Calculated properties

Formula & Symmetry & System & Functional & Remark & Result \\
\hline
Co4Sb4SeS3 & R3 & - & SevenNet-0 (machine-learned potential) & - & E_f -0.33 eV per atom \\
Pd3Cr & I4/mmm, No. 139 & under 2.5 GPa pressure & TM & - & volume 14.2 Å³/atom \\
Ni5Zn & P6/mmm, No. 191 & - & HSE06 & - & net magnetic moment μ 0.52 μ_B/atom \\
CoHf5 & Cmmm, No. 65 & - & PET-OMat-S (machine-learned potential) & - & bulk elastic modulus 111 GPa \\
PbPd2 & P63/mmc, No. 194 & biaxially strained by +2% in the (0001) plane, cell otherwise fixed & SevenNet-l3i5 (machine-learned potential) & - & strain energy per atom 10.50 meV/atom; mean biaxial stress (tension positive) 4.244 GPa \\
PbSnMo6 & Pm-3, No. 200 & (001) plane strained biaxially by +1.5% & PBEsol & - & mean density of states in a window of roughly ±0.2 eV centred on E_F 0.600 states/eV per atom; strain energy per atom 9.706 meV/atom; mean biaxial stress (tension positive) 6.183 GPa \\
NbTaY2Si2 & P-4m2, No. 115 & - & PBEsol & - & E_f -0.67 eV per atom \\
Ge3SeTe2 & Immm, No. 71 & - & PBEsol & - & volume 24.3 Å³/atom \\
GaAuNb & P63/mmc, No. 194 & - & r²SCAN & - & bulk elastic modulus 172 GPa \\
LuCa3NP2 & Immm, No. 71 & - & MACE-MPA-0+D3(BJ) (machine-learned potential) & - & isotropic shear modulus μ (Hill approximation) 48.04 GPa; Young's modulus (Voigt–Reuss–Hill average) 117.1 GPa; Hill-averaged Poisson ratio 0.219; polycrystalline longitudinal sound velocity 5.636 km s⁻¹; shear sound speed (polycrystalline) 3.382 km s⁻¹; elastic Debye temperature θ_D 404.0 K \\
wurtzite manganese monosulfide & - & - & PBEsol & not the ground state & net magnetic moment μ 2.45 μ_B/atom \\
Na2SiSe3 & P21/c, No. 14 & - & HSEsol & - & computed lowest direct bandgap 2.958 eV \\
CuGeOS & P4/nmm, No. 129 & - & PBEsol+DMFT & - & maximum long-time d-shell magnetic moment in the paramagnetic phase 0.019 μ_B; maximum instantaneous local moment of a d shell 0.481 μ_B; quasiparticle mass enhancement 1/Z 1.018 \\
nitrosyl bromide & Pnma, No. 62 & - & LDA & - & volume 16.5 Å³/atom \\
VAg2CuS3Se & Cm, No. 8 & - & HSE06 & doubtful & electron effective mass m* 3.91 m_e \\
bismuth monotelluride & P63/mmc, No. 194 & - & PBEsol & doubtful & mean density of states in a window of roughly ±0.2 eV centred on E_F 0.817 states/eV per atom; energy difference ΔE vs. the rock salt (B1) structure 205.1 meV/atom \\